Compound; Case; Method; Remark; ESP step change (top-side vacuum minus bottom-side vacuum) [V]; Change in ΔE_C (E_C of HfSe2 minus E_C of the polar layer) [eV]; Mean electrostatic potential shift Δφ at the atoms of HfSe2 minus that at the atoms of the polar layer [V]
monolayer of HfSe2 atop a polar Al2Se3 monolayer isostructural with α-In2Se3; 1×1 on 1×1 cells, the polar layer strained to fit, as the polar layer's dipole switches from away from HfSe2 to toward it; rev-vdW-DF2; "not checked against measurements; rough, as the gap is nearly or fully closed"; 3.165; -1.357; 1.420